[DFT-r2SCAN] PtSiBi (C2/m): spectral position of the reflectivity minimum = 420 nm, reflectivity at the dip = 50 %
[DFT-r2SCAN] Cd2HfNa3O6 (C2/m, monoclinic): magnetisation μ0M = 0.077 T, Fermi-level spin polarization = -100 %
[DFT-r2SCAN] Ga4LaNi3 (P4/mmm, tetragonal): La 5d orbital occupancy per atom = 2.3, DOS-weighted average of E − EF over occupied La 5d states = -2.49 eV, La 4f orbital occupancy per atom = 0.2, DOS-weighted average of E − EF over occupied La 4f states = -1.63 eV, Ni 3d orbital occupancy per atom = 8.9, DOS-weighted average of E − EF over occupied Ni 3d states = -1.92 eV
[r2SCAN+rVV10] C4H5NO2S2 (P2_12_12_1, orthorhombic): hole effective mass along the c axis = 1.1 mₑ, m*h,b = 2.8 mₑ, hole mass along the a-axis = 2.9 mₑ
[r2SCAN+U] Mn5V2O8(OH)4 (C2/m): average partial charge on manganese by Bader partitioning = 1.59 e, average partial charge on vanadium by Bader partitioning = 2.27 e, average partial charge on oxygen by Bader partitioning = -1.24 e, average partial charge on hydrogen by Bader partitioning = 0.60 e
[r2SCAN+SOC] YInSeS (P-6m2): spin-splitting energy ΔE (VB) = 0.00 meV, spin splitting ΔCB = 76 meV
[r2SCAN+U] KTl2VF6 (P21/c): electron DOS mass mde = 12 mₑ, effective density of states for electrons at T = 300 K = 1.1e+21 per cm³, separation between the lowest conduction band and the next one of the same spin = 0.00 eV, separation between the spin-up and spin-down conduction band minima = 0.89 eV, effective mass of holes = 21 mₑ, density-of-states mass md* for holes = 13 mₑ
[r2SCAN+rVV10] Mn2Te6TiTl2 (C2/m, monoclinic): DOS-weighted average of E − EF over occupied Ti 3d states = -2.22 eV, Te 5s orbital occupancy per atom = 1.8, DOS-weighted average of E − EF over occupied Te 5s states = -11.17 eV, Te 5p orbital occupancy per atom = 4.5, DOS-weighted average of E − EF over occupied Te 5p states = -2.67 eV